DFT results

crystal; symmetry; case; experiment; functional; result
B2 La1 Ru3; P6/mmm; -; -; DFT-r2SCAN; "G 103 GPa; Young's modulus 267 GPa"
Ba1 Ge1 Pt1; P2₁3; -; -; DFT-r2SCAN; "ρ_calc 8.59 g/cm^3; decomposition energy (negative if stable) -177 meV atom⁻¹; energy of cohesion 4.89 eV per atom; N(EF) 0.205 per eV per atom"
TmMg7Pd8Sn8; F-43m; -; -; DFT-r2SCAN; "width of the transparency window above the lowest plasmon 0.00 eV; energy width of the hyperbolic regime 0.00 eV; CIE 1976 a,b chroma 58; L* value 88; redness (a*) -5; yellowness (b*) 58"
B1 O4 Ta1; I4₁/amd; temperature: 300; -; DFT-r2SCAN; "maximum directional lattice thermal conductivity at 300 K from the Boltzmann transport equation with r2SCAN 52.10 W m⁻¹ K⁻¹; direction-averaged phonon thermal conductivity of the isotopically pure crystal at 300 K from the Boltzmann transport equation with r2SCAN 46.30 W m⁻¹ K⁻¹; 4-phonon to total scattering rate ratio for heat-carrying modes (phonon BTE, r2SCAN, 300 K) 2.2 %; phonon mean-free-path at a normalised accumulated thermal conductivity of 0.5 at 300 K (Peierls–Boltzmann equation, r²SCAN) 190.8 nm; a-axis lattice thermal conductivity at 300 K (r2SCAN, phonon BTE) 43.16 W m⁻¹ K⁻¹; b-axis lattice thermal conductivity at 300 K from the Boltzmann transport equation with r2SCAN 43.16 W m⁻¹ K⁻¹"
Cu1 N2 P1; I-42d; -; -; DFT-HSE06; calculated bandgap energy 3.33 eV
Li2 O4 Ti1 Zn1; Pmn2₁; -; -; r2SCAN+U; heat of formation -2.55 eV per atom
GaSnNbO6; I-4; -; -; DFT-r2SCAN; heat of formation -2.29 eV per atom
Hf1 Os4 Sc2 Ta1; P4/mmm; -; -; DFT-r2SCAN; "G 121 GPa; Young's modulus 309 GPa"
Ge3 Mg1 Pt3 V2; Imm2; -; -; SCAN; net magnetic moment μ 0.00 Bohr magnetons per atom
β-GaSe; -; -; GaSe (phase not stated): size of the birefringence = 0.35 (single crystal, approximate), refractive index = 3 (at 514 nm); an independent-particle absorption spectrum (r2SCAN, shifted to HSE06's gap); "calculated energy of the absorption threshold above the fundamental gap 0.30 eV; birefringence at 589 nm 0.061; index of refraction at 589 nm 2.93"
O3 Ra1 Ti1; P4mm; -; -; DFT-r2SCAN; heat of formation -3.29 eV per atom
Be4 Cu3 Pt1(100) surface; I4/mmm; -; -; DFT-r2SCAN; surface energy per unit area 1.82 J/m2
Re2 Ti1 W1; Fm-3m; -; -; DFT-r2SCAN; volume per atom 15.1 Å3/atom
body-centered tetragonal ZnO; -; temperature: 300; ZnO (wurtzite, P63mc): thermal conductivity = 60 W/(m K) (in the basal plane); DFT-HSE06; "κL along the highest-κL direction (BTE, HSE06, 300 K) 36.81 W m⁻¹ K⁻¹; mean phonon thermal conductivity κph at 300 K for isotopically pure material (Boltzmann transport, HSE06) 35.19 W m⁻¹ K⁻¹; Γ_4ph/Γ_total of heat-carrying modes (300 K, BTE, HSE06) 10.7 %; thermal-conductivity-weighted median phonon mean free path at 300 K from HSE06 BTE calculations 152.0 nm; lattice thermal conductivity κa at 300 K (Boltzmann transport, HSE06 hybrid functional) 30.95 W m⁻¹ K⁻¹; b-axis lattice thermal conductivity at 300 K (HSE06, phonon BTE) 30.95 W m⁻¹ K⁻¹"
B1 Ir3 Sc1; Pm-3m; -; -; r2SCAN+rVV10; calculated bandgap energy 0.00 eV
YSiHBrF3; P2/m; -; -; DFT-r2SCAN; "ρ_calc 3.02 g/cm^3; decomposition energy (negative if stable) 89 meV atom⁻¹; energy of cohesion 4.80 eV per atom"